First-principles data

Tc₄NbSi₃ (#140) / r2SCAN meta-GGA / density: 8.59 g/cm³ / cohesive energy: 6.15 eV/atom / states at Fermi level: 0.738 per eV per atom